- TiN(100) (clean surface), surface Ti atom (bonded to 5 N and H, and to Si of the adsorbate; 0.1 Å below the adsorbate-free surface's top heavy atom) beside the adsorbed product of the step SiH3(NiPr2) → SiH3* + NiPr2*, adsorbate coverage of 0.86 per nm²: r2SCAN+rVV10 (remark: the product may have lower forms) shortest Ti–N bond length 2.07 Å, length of the longest titanium–nitrogen bond 2.13 Å, Ti–H bond length 2.07 Å, bond length between surface Ti and adsorbate Si 3.03 Å